Calculated properties

## five-coordinate site of GaF₃(011̄2), reaction Ga(NH2)2* + F* → Ga vacancy + GaF(NH2)2(g) at a top Ga atom (originally bonded to 5 F), periodic surface cell, 2.01 nm² in area
r2SCAN+rVV10 results
remark: not checked against measurements; a state may be metastable
desorption energy (E_des) of the etch product: 5.68 eV